Calculated properties

rhombohedral CdInAsS (R3m) by DFT (r2SCAN) -> density 5.13 g/cm³, energy above competing phases 21 meV/atom
monoclinic AgFeF5 (C2/m) by r2SCAN+U -> density 4.29 g/cm³, energy above competing phases 21 meV/atom
cubic Rh8Cu3Ga5 (Pm-3m) by DFT (r2SCAN) -> density 10.74 g/cm³, cohesive energy 4.85 eV/atom, states at Fermi level 0.525 per eV per atom
tetragonal K3BeF5 (I4/mcm) by r2SCAN+rVV10 -> density 2.80 g/cm³, energy above competing phases -6 meV/atom, cohesive energy 4.51 eV/atom
rhombohedral Tm3AlS6 (R3) by DFT (r2SCAN) -> density 5.14 g/cm³
tetragonal Ta5S2 (I4/mmm) by r2SCAN+rVV10 -> density 13.54 g/cm³, cohesive energy 7.44 eV/atom, states at Fermi level 0.397 per eV per atom
FeZrOF5 (Cmcm) by DFT-PBE -> density 3.18 g/cm³, energy above competing phases 24 meV/atom, cohesive energy 5.43 eV/atom
delafossite AgYbO2 by DFT (r2SCAN) -> density 8.23 g/cm³, energy above competing phases -15 meV/atom, cohesive energy 4.88 eV/atom
rhombohedral NaRhS2 (R-3m) by DFT-PBE -> density 4.37 g/cm³, energy above competing phases -48 meV/atom, cohesive energy 3.99 eV/atom
trigonal TlIrTe2 (P-3m1) by r2SCAN+rVV10 -> density 9.93 g/cm³, energy above competing phases 32 meV/atom, cohesive energy 4.02 eV/atom, states at Fermi level 0.22 per eV per atom
cubic U2Ta6N7 (Fm-3m) by DFT (r2SCAN) -> density 15.18 g/cm³, energy above competing phases 203 meV/atom, cohesive energy 7.30 eV/atom, states at Fermi level 0.62 per eV per atom
FeSc4Al3O12 (P-6m2) by hybrid DFT (HSE06) -> density 4.00 g/cm³
monoclinic SrCm2HfO6 (P2_1/c) by DFT (r2SCAN) -> density 9.57 g/cm³, energy above competing phases 90 meV/atom, cohesive energy 6.76 eV/atom
orthorhombic FeOBr (Pca2_1) by r2SCAN+rVV10 -> density 3.90 g/cm³, cohesive energy 4.29 eV/atom
monoclinic SrMgSi2O6 (C2/c) by DFT-PBE -> density 3.67 g/cm³, energy above competing phases 8 meV/atom, cohesive energy 6.00 eV/atom
Al(OH)3 (P1) by r2SCAN+D4 -> density 2.51 g/cm³, energy above competing phases 14 meV/atom; vs measured: density = 2.42 g/cm³ (nordstrandite)